We ran r²SCAN+rVV10 with HSE06 band edges on rhombohedral Th3N4(0001) covered by orthorhombic PtF4(110) and found that its valence band step from the substrate to the film is -2.16 eV and its conduction band step from the substrate to the film is -1.09 eV.
When rhombohedral GeTe(11-20) covered by hexagonal MoSe2(0001) is calculated with r²SCAN+rVV10 with HSE06 band edges, the valence band step from the substrate to the film is -0.572 eV and the conduction band step from the substrate to the film is 0.124 eV.
When tetragonal SnO2(100) covered by wurtz-stannite Cu2CdSiS4(110) is calculated with r²SCAN+rVV10 with HSE06 band edges, the valence band step from the substrate to the film is 2.63 eV and the conduction band step from the substrate to the film is 2.13 eV.
We ran r²SCAN+rVV10 with HSE06 band edges on hexagonal GaN(10-10) covered by orthorhombic AlInN2(010) [wurtzite (10-10)] and found that its valence band step from the substrate to the film is 0.0146 eV and its conduction band step from the substrate to the film is -0.670 eV.